RPBE predicts that Ru2Al3 (space group I4/mmm) (Os2Al3-type structure, in tension along [110], other stresses relaxed) (remark: not checked against measurements; in r2SCAN an instability sets in before the peak) has a critical engineering strain ε_c at peak tensile stress of 25 %. PBEsol gives CuZn (space group Pm3̄m) ([100] tensile deformation with full transverse and shear relaxation) (remark: not checked against measurements; so low a stress is rough, and there may be a later peak) a critical engineering strain ε_c at peak tensile stress of 3.8 %. PBEsol predicts that CdTe (space group F4̄3m) ([210] tensile deformation with full transverse and shear relaxation) (remark: not checked against measurements) has a critical engineering strain ε_c at peak tensile stress of 22.5 %. PBEsol gives MoSi₂ (space group P6₂22) (C40-type structure, tensile axis [101̄0], uniaxial stress state) (remark: not checked against measurements; treated as a metal, though r2SCAN gives it a small gap) a critical engineering strain ε_c at peak tensile stress of 14 %. r²SCAN predicts that TiAl₃ (space group I4/mmm) (D0₂₂, ideal tension in [001], relaxed transverse and shear stresses) (remark: not checked against measurements; in r2SCAN an instability sets in before the peak) has a critical engineering strain ε_c at peak tensile stress of 27.5 %. RPBE gives NiGe (space group Pnma) (MnP-type phase, cell edges b < a < c, stretched along [001] with zero transverse and shear stresses) (remark: not checked against measurements) a critical engineering strain ε_c at peak tensile stress of 10 %. RPBE gives Re (space group P6₃/mmc) ([21̄1̄0] tensile deformation with full transverse and shear relaxation) (remark: not checked against measurements; in r2SCAN the structure is unstable, or nearly so, even before it's strained; the structure may change to another form before the highest stress; earlier instabilities weren't tested) a critical engineering strain ε_c at peak tensile stress of 14.2 %. PBEsol gives ZrN (space group Fm3̄m) ([111] tensile deformation with full transverse and shear relaxation) (remark: not checked against measurements; in r2SCAN an instability sets in before the peak) a critical engineering strain ε_c at peak tensile stress of 42.5 %. PBEsol predicts that Ru (space group P6₃/mmc) ([21̄1̄3] tensile deformation with full transverse and shear relaxation) (remark: not checked against measurements; in r2SCAN an instability sets in before the peak) has a critical engineering strain ε_c at peak tensile stress of 11.3 %. rev-vdW-DF2 gives BN (space group P6₃/mmc) (layered hexagonal form, [21̄1̄0] tension, lateral stresses zero) (remark: not checked against measurements; in r2SCAN+rVV10 an instability sets in before the peak) a critical engineering strain ε_c at peak tensile stress of 35 %. r²SCAN predicts that KTaO₃ (space group Pm3̄m) (cubic perovskite, ideal tensile test along [100], cell free to relax under zero stress in the other components) (remark: not checked against measurements; in r2SCAN an instability sets in before the peak) has a critical engineering strain ε_c at peak tensile stress of 22.5 %. PBEsol predicts that TiB2 (space group P6/mmm) (AlB2-type structure, in tension along [0001], other stresses relaxed) (remark: not checked against measurements; in r2SCAN an instability sets in before the peak) has a critical engineering strain ε_c at peak tensile stress of 35 %. optB88-vdW predicts that SnO (space group P4/nmm) (litharge structure, in tension along [001], other stresses relaxed) (remark: not checked against measurements) has a critical engineering strain ε_c at peak tensile stress of 17.5 %. PBEsol gives TiO₂ (space group P4₂/mnm) (rutile type, tensile loading in the [100] direction, transverse and shear stresses relaxed) (remark: not checked against measurements; in r2SCAN an instability sets in before the peak) a critical engineering strain ε_c at peak tensile stress of 27.5 %.